Simulation summary

* SrPtN (P4/mmm): r2SCAN, from the optical spectrum plasma energy of the free electrons 5.37 eV
* SrCu3O4 (Pmmm): r2SCAN, from the optical spectrum plasma energy of the free electrons 4.41 eV
* MgZnGe (P4/nmm): r2SCAN, from the optical spectrum plasma energy of the free electrons 4.21 eV
* ZrCu2Zn (Fm-3m): r2SCAN, from the optical spectrum plasma energy of the free electrons 4.47 eV
* Sn2SbTe2 (I4/mmm): r2SCAN, from the optical spectrum plasma energy of the free electrons 1.57 eV
* Ca2ThS3 (P4/nmm): r2SCAN, from the optical spectrum plasma energy of the free electrons 3.21 eV
* NaPt3AlGe (Imm2): r2SCAN, from the optical spectrum plasma energy of the free electrons 3.16 eV
* Sc2PbC MAX phase: r2SCAN, from the optical spectrum plasma energy of the free electrons 4.59 eV